Simulation summary

r2SCAN predicts that Li₂Pd₅Te (I4/mmm) has a γ (most stable face and termination) of 0.54 J/m2.
r2SCAN predicts that C₅Hf₈ (R3̄m) has a γ (most stable face and termination) of 1.97 J/m2 and an electron work function for the energetically most favorable surface orientation and termination of 3.65 eV.
r2SCAN gives Cu₂LiZn₂ (Cmcm) a γ (most stable face and termination) of 0.96 J/m2.
r2SCAN predicts that Fe2Co2Al (I4/mmm) has a γ (most stable face and termination) of 2.23 J/m2 and an electron work function for the energetically most favorable surface orientation and termination of 4.72 eV.
r2SCAN gives LaPtAl (Pnma) a γ (most stable face and termination) of 0.89 J/m2 and an electron work function for the energetically most favorable surface orientation and termination of 2.61 eV.
r2SCAN gives Mg₂PtSc (Cmcm) a γ (most stable face and termination) of 0.73 J/m2 and an electron work function for the energetically most favorable surface orientation and termination of 3.28 eV.
r2SCAN predicts that C₂RhSr₂ (P3̄m1) has a γ (most stable face and termination) of 0.53 J/m2 and an electron work function for the energetically most favorable surface orientation and termination of 2.83 eV.
r2SCAN predicts that GeHfRh (Pnma) has a γ (most stable face and termination) of 1.77 J/m2 and an electron work function for the energetically most favorable surface orientation and termination of 4.63 eV.